DFT results

[r²SCAN on HSE06 geometries] baddeleyite-type HfO2, substitutional Mg on the Hf site adjacent to an interstitial Cu atom, charge +2, spin 1/2, about C1 symmetry, nucleus: Hf with 7 O at 2.06 to 2.18 Å, 2.17 Å from the atom with the most spin (remark: hardly checked against measurements for such a metal; the isotropic part lacks core polarization): isotropic ¹⁷⁷Hf hyperfine coupling a = -17.0 MHz, axial ¹⁷⁷Hf hyperfine coupling b (A∥ = a + 2b) = -0.56 MHz